1. Hf2Si, (100) film, about 10 Å thick, with Ti for the outermost Hf: DFT-PBEsol calculated band-gap energy 0.00 eV